DFT results

aqueous species MoO₂F₂(OH)⁻, distorted trigonal bipyramidal, singlet by ωB97M-V/SMD//B3LYP-D4 with no outer waters → Mo IAO atomic charge 2.00 e, average net charge per F ligand from IAO population analysis -0.62 e, IAO charge q(O_oxo), mean per ligand -0.66 e, intrinsic atomic orbital (IAO) charge of the hydroxo ligand -0.45 e, maximum hydrogen IAO charge 0.404 e
aqueous [MoF2(OH)(H2O)3], octahedral, quartet by ωB97M-V/SMD//B3LYP-D4 with no outer waters → Mo IAO atomic charge 1.50 e, average net charge per F ligand from IAO population analysis -0.69 e, average IAO charge per water ligand 0.16 e, intrinsic atomic orbital (IAO) charge of the hydroxo ligand -0.61 e, maximum hydrogen IAO charge 0.439 e, Nα − Nβ on Mo 2.78
[MoF₄(OH)₂]²⁻(aq), octahedral, triplet by ωB97M-V/SMD//B3LYP-D4 with no outer waters → Mo IAO atomic charge 1.81 e, average net charge per F ligand from IAO population analysis -0.70 e, average intrinsic atomic orbital (IAO) charge per OH ligand -0.51 e, maximum hydrogen IAO charge 0.383 e, Nα − Nβ on Mo 1.82
[MoO₃(O₂)]²⁻(aq), roughly trigonal bipyramidal, singlet, ligand bound by 2 O; ligand, in any protonation state: peroxide by ωB97M-V/SMD//B3LYP-D4 with no outer waters → Mo IAO atomic charge 1.82 e, q_IAO(O₂ ligand) -1.18 e, IAO charge q(O_oxo), mean per ligand -0.88 e
aqueous species MoCl₂(H₂O)₄⁺, octahedral, quartet by ωB97M-V/SMD//B3LYP-D4 with no outer waters → Mo IAO atomic charge 1.34 e, average net charge per Cl ligand from IAO population analysis -0.58 e, average IAO charge per water ligand 0.21 e, maximum hydrogen IAO charge 0.447 e, Nα − Nβ on Mo 2.82
aqueous species MoOF₄(H₂O)⁻, distorted octahedral, doublet by ωB97M-V/SMD//B3LYP-D4 with no outer waters → Mo IAO atomic charge 1.94 e, average net charge per F ligand from IAO population analysis -0.62 e, IAO fragment charge of coordinated H2O 0.10 e, IAO-derived charge on the oxo (=O) ligand -0.56 e, maximum hydrogen IAO charge 0.428 e, Nα − Nβ on Mo 0.93
[MoOCl(OH)₂(H₂O)₂] in aqueous solution, distorted octahedral, doublet by ωB97M-V/SMD//B3LYP-D4 with no outer waters → Mo IAO atomic charge 1.71 e, IAO partial charge on coordinated Cl -0.57 e, average IAO charge per water ligand 0.15 e, average intrinsic atomic orbital (IAO) charge per OH ligand -0.44 e, IAO-derived charge on the oxo (=O) ligand -0.55 e, maximum hydrogen IAO charge 0.445 e